When atomic F adsorbed on hydroxylated MgO(111), with 13.1 bridging OH per nm² (areal density of adsorbates: 1.09 nm⁻²) is calculated with RPBE-D3//r2SCAN+rVV10 (remark: not checked against measurements; a self-trapped state could be lower; the gap nearly closes, so it's sensitive to the cell and method; at best metastable, as a reacted form is lower in r2SCAN+rVV10), the adsorbate binding energy E_b (more negative = stronger binding) is -2.30 eV and the adsorption energy per half F2 molecule consumed, free F2 as reference is -1.33 eV.
When monoclinic (P21/c) HfO2 with Lu on 3.12% of the cation sites and Ta on 3.12% of the cation sites (stress-free, one quasi-random Hf30LuTaO64 cell) is calculated with r2SCAN+rVV10 (remark: not checked against measurements), the VRH bulk modulus is 188 GPa and the G_VRH is 103 GPa.
We ran r2SCAN on the P63mc phase of ZnO incorporating 1.2×10²¹ Lu atoms per cm³ in place of 2.78% of its Zn atoms (periodic charge-neutral doping, pristine r2SCAN lattice constants, SOC not included) (remark: not checked against measurements) and found that its Ω_cell × rms electron–dopant matrix element M_kk′ for k and k′ 0.60 Å⁻¹ apart at 1.05 eV from the band edge is 21 eV Å³.
We ran ωB97M-V/SMD//B3LYP-D4 on the second transition state in the aqueous cleavage of the Si-C bond of Si(CH2SiH3)2(OH)-CH2SiH3 (a cluster model of SiC or SiCO) by OH⁻ (3 further explicit waters, etchant at 1 mol/L, associative path; at this point: Si-C breaks and H transfer) and found that its Si-C WBO (bond to leaving group) is 0.22, its IAO charge on the central Si atom is 1.64 e and its IAO partial charge of the leaving carbon atom is -1.20 e.
When Ru(tmm)(CO)3 adsorbed on Ru(0001) precovered with 10.1 O per nm² (1.59 nm² cell, tmm: trimethylenemethane) is calculated with optB88-vdW//rev-vdW-DF2 (remark: the same calculation in rev-vdW-DF2 missed its lab check on clean surfaces; an adsorbed state may be short-lived), the weakening of adsorption relative to the clean surface (positive if weaker) is 1.77 eV.
When vacant O site in amorphous In–Ga–Zn oxide (In:Ga:Zn = 5:1:6) (model 4 (162 atoms/cell), Fermi level at E_C, reservoir ½O2) is calculated with HSE06 (remark: a learned potential made the glass; not checked against measurements; corrected for the glass's own relaxation), the formation energy at the most stable site in charge state +2 is 2.14 eV and the formation energy at the most stable site in charge state 0 is 2.76 eV.
When a free-standing (101) film of 8 cation layers cut from polar orthorhombic (Pca21) HfO2 (polar axis c, with 1 NH3 taken up on each face per 36 Å² cell) is calculated with r2SCAN+rVV10 (remark: not checked against measurements; it may have no barrier to the lower form; only metastable), the average bond length d_avg in cation layer 1 counted from the face on the positive side of the polarization is 2.090 Å, the average bond length d_avg in cation layer 2 counted from the face on the positive side of the polarization is 2.114 Å, the average bond length d_avg in cation layer 3 counted from the face on the positive side of the polarization is 2.125 Å, the average bond length d_avg in cation layer 4 counted from the face on the positive side of the polarization is 2.119 Å, the average bond length d_avg in cation layer 5 counted from the face on the positive side of the polarization is 2.117 Å and the average bond length d_avg in cation layer 6 counted from the face on the positive side of the polarization is 2.122 Å.
We ran HSE06 (relaxed in HSE06) on F on O's site in amorphous In-Ga oxide (In:Ga = 1:1) (mean over sites) (remark: a learned potential made the glass; not checked against measurements; some sites trap no further electrons; some of its traps are shallow in r2SCAN, and may ionise in a larger cell) and found that its transition level (+/−) below E_c is -0.73 eV.
We ran ωB97M-V/SMD//B3LYP-D4 on the first transition state in the aqueous cleavage of the B-O bond of B(OH)F-OSi(OH)3 (a cluster model of borosilicate glass) by H3PO4 (3 further explicit waters, etchant at 1 mol/L, associative path; at this point: B-O forms and 2 H transfers) and found that its B-O WBO (bond to leaving group) is 0.91, its IAO charge on the central B atom is 0.99 e, its IAO partial charge of the leaving oxygen atom is -0.89 e and its forming-bond B–O Wiberg index is 0.24.
When the gas-phase reaction RuCl → Ru + Cl is calculated with r2SCAN-D4//PBE0-D3(BJ) (remark: not checked against measurements; spin-orbit coupling is treated only roughly), the bond dissociation enthalpy at 298 K is 352.8 kJ/mol.
When a near-interfacial H_i defect in the a-HfO2/single-layer MoS2 heterostructure (4.3 Å from interface 1 in a-HfO2, coordinated by 1 Hf and 1 O in the +1 charge state and by 2 Hf in the -1 charge state) is calculated with HSE06+D3(BJ) (remark: one site in one model; shallow levels aren't counted), the q (stable for all E_F in the 1L-MoS2 gap) is 1 e.
When the reaction O-H* + AlMe2(OiPr) → O-AlMe2* + iPrOH (AlMe2(OiPr) = isopropoxodimethylaluminium) at a full inhibitor layer of acetic acid (bound by AcOH + OH* → C2H3O2* + H2O; 3.4 per nm²) on a-SiO2 (4.1 OH/nm²) (1.45 nm² slab cell, gas phase at 10 Pa) is calculated with transition-state theory on r2SCAN+rVV10 (remark: not checked against measurements; one patch of a glass that a learned potential made; the slab has a lower form; with estimated vibrations), the log10 of the net rate per site in s⁻¹ at 150 °C, for this reaction in the absence of competing ones is 1.9, the log10 of the net rate per site in s⁻¹ at 250 °C, for this reaction in the absence of competing ones is 1.2 and the log10 of the net rate per site in s⁻¹ at 350 °C, for this reaction in the absence of competing ones is 0.4.